Simulation summary

B11 TiAg (P4/nmm)
functional: DFT (r2SCAN)
bandwidth of hyperbolic dispersion: 0.00 eV
⟨ε2^inter⟩ (800–2500 nm): 29